| compound | symmetry | case | method | volume [Å³ per atom] |
|---|---|---|---|---|
| Sn2GeS6 | R-3 | under 2 GPa | rev-vdW-DF2 | 20.7 |